First-principles data

ωB97M-V//ωB97X-D3(BJ) gives the gas-phase dissociation PtMe3(OH)⁺ (rearranged) → PtMe3⁺ + OH (remark: not checked against measurements) a dissociation energy at 0 K of 1.91 eV. optB86b-vdW on r²SCAN geometries predicts that neutral V_C in cubic NbC (No. 225) (remark: not checked against measurements) has a formation energy (against diamond) of 0.12 eV.